First-principles data

formula & space group & system & method & remark & result \\
\hline
NbN & P-6m2 & Fe on N's site, rich limits set by the pure elements or spontaneous vacancies, ignoring other compounds & optB86b-vdW on r2SCAN geometries & not checked against measurements & heat of solution of bulk iron at the Nb-rich limit 5.57 eV; heat of solution of bulk iron at the N-rich limit 8.24 eV \\
vitreous GeO$_2$ & - & one HF molecule, at one cell's lowest site, centred 2.44 Å from the nearest atom of the undisturbed glass, closest contact H to O 1.61 Å & PBE0-D3(BJ) on r2SCAN+rVV10 geometries & not checked against measurements; a learned potential made the glass & E(host + dissolved gas) − E(host) − E(free gas) -0.50 eV \\
NbAl3 & I4/mmm & Mg on Al's site, the lowest of the inequivalent sites, rich limits set by the pure elements or spontaneous vacancies, ignoring other compounds & DFT (r2SCAN) & not checked against measurements & heat of solution of bulk magnesium at the Nb-rich limit 0.27 eV; heat of solution of bulk magnesium at the Al-rich limit 0.92 eV \\
interstitially incorporated Mo in amorphous La$_2$Si$_2$O$_7$ & - & charge +4, Fermi level at mid-gap, mean over cells' lowest sites & DFT (r2SCAN) & not checked against measurements; a learned potential made the glass & solution energy relative to bulk Mo 0.18 eV; dissolution energy with respect to a free Mo atom -5.44 eV \\
TiSi (titanium monosilicide) & Pnma & Co$_\text{i}$ center & RPBE on r2SCAN geometries & not checked against measurements & solution energy of Co relative to bulk Co 1.48 eV \\
vitreous As$_2$Se$_3$ & - & one NH3 molecule, at one cell's lowest site, centred 2.56 Å from the nearest atom of the undisturbed glass, closest contact N to As 2.50 Å & rev-vdW-DF2 on r2SCAN+rVV10 geometries & not checked against measurements; a learned potential made the glass & E(host + dissolved gas) − E(host) − E(free gas) -0.54 eV \\
NiSi$_2$ (nickel disilicide) & Fm-3m & Sc$_\text{Ni}$ center, rich limits set by the pure elements or spontaneous vacancies, ignoring other compounds & DFT (r2SCAN) & not checked against measurements & heat of solution of bulk scandium at the Ni-rich limit 2.65 eV; heat of solution of bulk scandium at the Si-rich limit 2.32 eV \\
HfC & Fm-3m & F trapped at a vacancy of Hf, F next to 5 Hf and 1 C, host C displaced off the lattice sites, including the vacancy's formation, F taken from F2 gas, removed Hf referred to the pure element & RPBE on rescaled r2SCAN geometries & not checked against measurements & solution energy E$_{sol}$ excluding zero-point energy 3.67 eV; ZPE-corrected solution energy (ZPE from r2SCAN) 3.69 eV \\